rhombohedral Mg3Pd3As4 (R3m), with the lattice vectors of Mg3Ni3As4 by DFT-PBE (remark: doubtful) → DOS within ~0.2 eV of E_F 0.450 states/eV per atom
rock salt LaSe by DFT-PBEsol → DOS within ~0.2 eV of E_F 0.586 states/eV per atom, ⟨v_F⟩ 6.991 10⁵ m/s
wurtzite MnN, biaxial ε_∥ = +2%, (0001) plane by DFT-r2SCAN → DOS within ~0.2 eV of E_F 0.589 states/eV per atom, ⟨v_F⟩ 4.088 10⁵ m/s, spin polarisation near the Fermi level 2.24 %, max. atomic spin moment m_s 2.281 Bohr magnetons; vs lab value: unstrained MnN (θ, tetragonally distorted rocksalt, I4/mmm): ordered moment = 3.3 μB (for Mn, 298 K, neutron powder diffraction)
rutile WO2 (P4_2/mnm), biaxial ε_∥ = +2.4%, (001) plane by DFT-PBE (remark: doubtful) → DOS within ~0.2 eV of E_F 0.231 states/eV per atom
rhombohedral CuSbTe2 (R3m) by PBE+D3(BJ) → DOS within ~0.2 eV of E_F 0.372 states/eV per atom, ⟨v_F⟩ 3.604 10⁵ m/s
trigonal WSbS3 (P3m1) by rev-vdW-DF2 → DOS within ~0.2 eV of E_F 0.559 states/eV per atom
hexagonal TaReSe4 (P-6m2), at 1 GPa by optB88-vdW → DOS within ~0.2 eV of E_F 0.770 states/eV per atom
orthorhombic LaAg2 (Imma) by DFT-PBEsol → DOS within ~0.2 eV of E_F 0.820 states/eV per atom
ZrN (P63/mmc) by optB88-vdW → DOS within ~0.2 eV of E_F 0.317 states/eV per atom
orthorhombic InBPSb (Pmm2) by DFT-PBE → DOS within ~0.2 eV of E_F 0.472 states/eV per atom, ⟨v_F⟩ 6.394 10⁵ m/s
B2 AlRu (Pm-3m) by DFT-PBEsol → DOS within ~0.2 eV of E_F 0.796 states/eV per atom, ⟨v_F⟩ 5.555 10⁵ m/s
orthorhombic TaW3Si3Ge (Pmm2) by DFT-PBE → DOS within ~0.2 eV of E_F 0.553 states/eV per atom
rhombohedral W2N (R-3m) by LAK → DOS within ~0.2 eV of E_F 0.558 states/eV per atom, ⟨v_F⟩ 3.883 10⁵ m/s
monoclinic Sn7Si (Cm), biaxial ε_∥ = -1.5%, (001) plane by DFT-PBEsol → DOS within ~0.2 eV of E_F 0.077 states/eV per atom, strain energy 3.857 meV per atom, average in-plane normal stress (+ tensile, − compressive) -1.273 GPa
monoclinic Fe3CoMn3 (Cm) by DFT-r2SCAN (remark: doubtful) → DOS within ~0.2 eV of E_F 1.464 states/eV per atom
tetragonal LaTiO2Se (P4/mmm), with the lattice vectors of LaTiO2S by LAK → DOS within ~0.2 eV of E_F 0.348 states/eV per atom
trigonal SiSn (P-3m1) by DFT-PBE (remark: doubtful) → DOS within ~0.2 eV of E_F 0.277 states/eV per atom
tetragonal La2RuAlO6 (P4/mmm), at 12 GPa by AM05 → DOS within ~0.2 eV of E_F 0.267 states/eV per atom
monoclinic CuCo2InO4 (C2/m), (001) plane strained biaxially by +2%, remaining dimensions unchanged by DFT-PBEsol → DOS within ~0.2 eV of E_F 0.476 states/eV per atom, average in-plane normal stress (+ tensile, − compressive) 6.891 GPa
tetragonal CuSnO2 (P4mm), biaxial ε_∥ = -3.6%, (001) plane by PBE+D3(BJ) → DOS within ~0.2 eV of E_F 0.247 states/eV per atom, ⟨v_F⟩ 4.986 10⁵ m/s
rhombohedral PtRu3 (R-3m), uniaxial [1-100] strain of -3% by DFT-PBE → DOS within ~0.2 eV of E_F 1.012 states/eV per atom, ⟨v_F⟩ 5.130 10⁵ m/s, strain energy 20.43 meV per atom, uniaxial stress (+ tensile, − compressive) -15.58 GPa
tetragonal FePt2Au (P4/mmm) by DFT-PBE (remark: not the ground state) → DOS within ~0.2 eV of E_F 0.912 states/eV per atom, ⟨v_F⟩ 3.115 10⁵ m/s, spin polarisation near the Fermi level -65.69 %, max. atomic spin moment m_s 3.293 Bohr magnetons
cubic perovskite CdTiO3, with the lattice vectors of EuTiO3 by DFT-PBE (remark: doubtful) → DOS within ~0.2 eV of E_F 0.025 states/eV per atom
tetragonal Pt2Cu3Al5 (P4/mmm), biaxial ε_∥ = -1.5%, (001) plane by DFT (LDA) → DOS within ~0.2 eV of E_F 0.277 states/eV per atom
ReVS2Se2 (P3m1), at 1.5 GPa by DFT (LDA) → DOS within ~0.2 eV of E_F 0.893 states/eV per atom
hexagonal MoReS2Se2 (P-6m2), biaxial ε_∥ = +1%, (0001) plane by DFT (LDA) → DOS within ~0.2 eV of E_F 0.552 states/eV per atom
tetragonal TaZr2N3 (I4/mmm), uniaxial [100] strain of +3% by r²SCAN+rVV10 → DOS within ~0.2 eV of E_F 0.365 states/eV per atom
rhombohedral CuInO2 (R3m), at 1.5 GPa by DFT-r2SCAN → DOS within ~0.2 eV of E_F 0.363 states/eV per atom, ⟨v_F⟩ 1.869 10⁵ m/s
shandite-type Ni3Sn2S2 by DFT-PBE → DOS within ~0.2 eV of E_F 0.530 states/eV per atom
LiErSe2 (R-3m), -1.2% biaxial strain in the (0001) plane by DFT (LDA) (remark: doubtful) → DOS within ~0.2 eV of E_F 3.938 states/eV per atom, spin polarisation near the Fermi level -95.95 %
Y3ScCu4 (Im-3m), +1.5% biaxial strain in the (001) plane by DFT-r2SCAN → DOS within ~0.2 eV of E_F 0.604 states/eV per atom, strain energy 3.028 meV per atom, average in-plane normal stress (+ tensile, − compressive) 1.735 GPa
HfTiN (Cmmm), -3% biaxial strain in the (100) plane by optB88-vdW → DOS within ~0.2 eV of E_F 0.446 states/eV per atom, strain energy 38.83 meV per atom, average in-plane normal stress (+ tensile, − compressive) -15.99 GPa